Q: What does rev-vdW-DF2//r2SCAN+rVV10 give for the etch step (*O)2ZrF2 + HF(g) → (*O)ZrF3···*OH (HF adding across the Zr-O back bond; once the site has reacted with 1 HF; Zr in place of the reacting Si atom; the site also has a dative bond to *OH) on hydroxylated α-cristobalite SiO2(101) surface with a single-silanol density of 4.9 OH/nm² (1.63 nm² cell) (remark: r2SCAN+rVV10 missed its lab check on barriers)?
A: The E_a from the adsorbed state is 0.21 eV, the E_TS − E_separated reactants is -0.38 eV and the reverse activation energy is 0.27 eV.